DFT results

## tetragonal Hf3ZrTi2N6 [P4/mmm]
DFT-LDA results
DOS within ~0.4 eV of EF: 0.383 states/eV per atom

## monoclinic Hg3Ga3SbAs2Te3 [Cm]
mBEEF results
DOS within ~0.4 eV of EF: 0.072 states/eV per atom

## orthorhombic CaMgAu2Al [F222]
r2SCAN+D3(BJ) results
DOS within ~0.4 eV of EF: 0.442 states/eV per atom

## orthorhombic Ti3MoSi2 [Fmm2]
DFT (PBEsol) results
DOS within ~0.4 eV of EF: 0.736 states/eV per atom
Voigt–Reuss–Hill shear modulus: 115.7 GPa
Young's modulus (Voigt–Reuss–Hill average): 284.4 GPa
Γ-point frequency of the computational cell's topmost phonon branch: 465.5 cm^-1
formation energy referenced to the I4/mcm phases of Ti2Si and Mo2Si: -50.38 meV/atom
Poisson's ratio (Voigt–Reuss–Hill average): 0.229

## trigonal ZrNb2ReS8 [P3m1]
v2-sregTM results
DOS within ~0.4 eV of EF: 0.597 states/eV per atom
spin polarization P close to the Fermi level: 0.77 %
largest on-site spin moment: 0.274 μB

## cubic MgScCu4 [F-43m]
r2SCAN meta-GGA results
DOS within ~0.4 eV of EF: 0.479 states/eV per atom

## orthorhombic In [Cmcm]
optB88-vdW results
DOS within ~0.4 eV of EF: 0.480 states/eV per atom

## orthorhombic V9Ti2Re [Cmmm], +3% (010) biaxial strain, out-of-plane dimension fixed
DFT-LDA results
DOS within ~0.4 eV of EF: 1.574 states/eV per atom